DFT results

monoclinic Cd5S2SeTe2 in Cm, arsenic atom occupying a tellurium lattice site (site 2 of 2), 1 out of 6
functional: HSE06
remark: doubtful
total magnetization of the cell: 0.000 Bohr magnetons
largest single-site spin moment (m_max): 0.002 Bohr magnetons

monoclinic Al7InP6As2 in C2, ruthenium atom occupying an aluminum lattice site (site 4 of 4), 1 out of 14
functional: B3LYP
remark: doubtful
total magnetization of the cell: 0.999 Bohr magnetons
largest single-site spin moment (m_max): 0.629 Bohr magnetons

LiH2N in C2, O substituting for N, 1 in 8
functional: BLYP
remark: doubtful
total magnetization of the cell: 0.119 Bohr magnetons
largest single-site spin moment (m_max): 0.024 Bohr magnetons

B2 RbI, tellurium atom occupying an iodine lattice site, 1 out of 16
functional: PBEsol
total magnetization of the cell: 1 Bohr magnetons
largest single-site spin moment (m_max): 0.716 Bohr magnetons

elpasolite Cs2NaYF6 in Fm-3m, S substituting for F, 8.33% S
functional: PBEsol
total magnetization of the cell: 1 Bohr magnetons
largest single-site spin moment (m_max): 0.955 Bohr magnetons

trigonal ordered Ge0.875Si0.125 in P3m1, phosphorus atom occupying a silicon lattice site, 1 out of 4
functional: HSEsol
remark: doubtful
total magnetization of the cell: 0.000 Bohr magnetons
largest single-site spin moment (m_max): 0.000 Bohr magnetons

monoclinic YScTa2O8 in P2, neutral tantalum vacancy (site 1 of 2), supercell of 24 atoms
functional: r²SCAN
total magnetization of the cell: 5 Bohr magnetons

tetragonal K2NiF4 in I4/mmm, neutral nickel vacancy, supercell of 28 atoms
functional: PBEsol
total magnetization of the cell: 0.000 Bohr magnetons
largest single-site spin moment (m_max): 1.183 Bohr magnetons